Computed values

A C atom (in C3H9AlNO; bonded to H, O and 2 C) of the adsorbed product of the step O-AlMe(OiPr)* + NH3 → O-Al(NH2)(OiPr)* + CH4 (earlier: AlMe2(OiPr) monomer binds at O-H and loses Me as CH4) on α-cristobalite SiO₂(101) surface with 4.9 single silanol groups per nm² (adsorption density 0.61 nm⁻²) was studied in r2SCAN ΔSCF on r2SCAN+rVV10 geometries (remark: its lab check passed, but had no case like this; the product may have lower forms), where its EB(C 1s) (adsorbate-free surface E_vac = 0, calibrated to one experimental line) equals 291.96 eV.